When orthorhombic Cd2 Pb1 S2 Se2 (Fmm2) is calculated with PET-OMAD-S (machine-learned potential), the Voigt–Reuss–Hill shear modulus is 12.18 GPa, the aggregate Young's modulus Y (VRH) is 31.58 GPa, the isotropic Poisson ratio (VRH) is 0.296, the speed of sound (longitudinal, polycrystalline) is 2.728 km/s, the vt (polycrystal) is 1.468 km/s and the Debye temperature (elastic) is 161.8 K.

We ran HSE06 on orthorhombic Si6 V1 W2 (Fmmm) and found that its calculated band-gap energy is 0.00 eV.